First-principles data

1. monoclinic MoV$_{2}$Te$_{6}$ (C2/m): optB86b-vdW density of states within about 0.4 eV of the Fermi level 0.547 states/eV per atom
2. monoclinic InAg$_{3}$Sr$_{2}$ (Cm): DFT (PBEsol) density of states within about 0.4 eV of the Fermi level 0.549 states/eV per atom
3. monoclinic Ge$_{4}$SnSi$_{2}$C (Pm): DFT-LDA density of states within about 0.4 eV of the Fermi level 0.244 states/eV per atom, energy of mixing from Ge4Si3C and Ge4Sn3C in the Pm structure 71.10 meV/atom
4. Zr2VGaN (Cmc21): optPBE-vdW density of states within about 0.4 eV of the Fermi level 0.635 states/eV per atom, energy of mixing from Zr3GaN and V3GaN in the Cmcm structure 78.17 meV/atom
5. LaTi2Co2 (Fmmm): r2SCAN meta-GGA density of states within about 0.4 eV of the Fermi level 0.866 states/eV per atom, highest zone-centre vibration of the computed cell 296.3 cm⁻¹
6. hexagonal AlAg$_{3}$B$_{8}$ (P6/mmm): DFT-LDA density of states within about 0.4 eV of the Fermi level 0.228 states/eV per atom
7. tetragonal AgPd$_{8}$ (I4/mmm): HSE06 hybrid DFT density of states within about 0.4 eV of the Fermi level 1.034 states/eV per atom
8. monoclinic Ga$_{2}$Co$_{3}$Mn (P2/m): r2SCAN+rVV10 density of states within about 0.4 eV of the Fermi level 0.657 states/eV per atom, spin polarisation near the Fermi level -2.65 %, largest spin moment on one atom 3.328 μB
9. monoclinic Bi$_{5}$Al$_{2}$Ga$_{3}$ (C2): DFT (PBEsol) density of states within about 0.4 eV of the Fermi level 0.083 states/eV per atom, highest zone-centre vibration of the computed cell 270.3 cm⁻¹
10. tetragonal Pb$_{2}$ZnBeAs$_{4}$ (I$\bar{4}$): DFT-LDA density of states within about 0.4 eV of the Fermi level 0.115 states/eV per atom
11. tetragonal Mo$_{4}$Nb$_{5}$Ta$_{3}$ (I4/mmm): r2SCAN meta-GGA density of states within about 0.4 eV of the Fermi level 0.924 states/eV per atom, highest zone-centre vibration of the computed cell 245.7 cm⁻¹, energy of mixing from Ta2Mo and Nb2Mo in the P4/mmm structure 3.823 meV/atom
12. tetragonal WCr$_{3}$Sb$_{8}$ (P422): optPBE-vdW density of states within about 0.4 eV of the Fermi level 0.651 states/eV per atom, spin polarisation near the Fermi level 29.94 %, largest spin moment on one atom 2.992 μB